First-principles data

Q: What does r2SCAN give for Ge on Mg's site in MgZn3Se4 in P-43m (an ordered alloy)?
A: The Q_Bader(Ge), q = +2 is 1.05 e, the Q_Bader(Ge), q = +1 is 0.84 e and the Q_Bader(Ge), q = 0 is 0.73 e.

Q: What does r²SCAN+rVV10 give for Ge substituting for Mg in ordered Mg₀.₇₅Cd₀.₂₅Te in P4̄3m (alloy with an ordered atomic arrangement)?
A: The Q_Bader(Ge), q = +2 is 0.53 e, the Q_Bader(Ge), q = +1 is 0.50 e and the Q_Bader(Ge), q = 0 is 0.50 e.